DFT results

compound  space group  system  functional  remark  E<sub>vac</sub> − E<sub>F</sub> [eV]
CoTa<sub>5</sub>(010)  No. 65  19.9 Å thin film  r2SCAN  -  4.67
Al<sub>3</sub>Ag<sub>4</sub>(11-20)  No. 160  5.8 Å thin film  HSE06  -  4.16
LaYAuZn  P4mm  (110) surface, 5.1 Å film  PBEsol  -  3.05
Nb<sub>4</sub>C<sub>2</sub>SiGe(11-20)  No. 187  8.0 Å thin film  PBEsol  -  4.03
Hf2ZrTiN2  Amm2  (010) surface, 15.0 Å film  HSE06  -  3.58
AgGe<sub>2</sub>As<sub>3</sub>(010)  No. 9  6.1 Å thin film  HSE06  -  5.03
Ti3Cu4Ge2  P-62m  (10-10) surface, 10.6 Å film  r2SCAN  -  3.68
GaLa<sub>5</sub>Se<sub>4</sub>(100)  No. 87  19.2 Å thin film  vdW-DF  -  2.33
Pd2SnP  Pnma  (010) surface, 9.2 Å film  HSE06  -  4.69
Ni<sub>2</sub>PtCo(100)  No. 119  7.2 Å thin film  PBEsol  -  5.12
Nb<sub>2</sub>TiC<sub>2</sub>(110)  No. 15  13.3 Å thin film  PBEsol  -  3.66
HfNbTi2O8  Cmmm, no. 65  (010) surface plane, 10.0 Å film  PBEsol  doubtful  4.61
Al<sub>8</sub>Ru  -  (100)-oriented film, thickness ≈ 13 Å, indexed as {110} in the underlying cubic cell, Co substituted for the outermost Al  PBEsol  -  4.71
MoTa<sub>7</sub>(11-20)  No. 166  4.6 Å thin film  HSE06  -  4.66
PtPdSi  Amm2  (010) surface, 9.3 Å film  PBEsol  doubtful: the cells may differ in a second way, such as a distortion that only some of them made, so their differences needn't come from the stated change  4.88
NbW2Ge2Si4  I4mm  (110) surface, 9.2 Å film  r²SCAN+SOC  -  4.25